DFT results

Rh2MoWO10 (Pmm2) by DFT-LDA (remark: doubtful: it includes the strain energy of another functional's geometry) → mixing energy relative to RhMoO5 and RhWO5 in the Pmma structure -2.101 meV atom⁻¹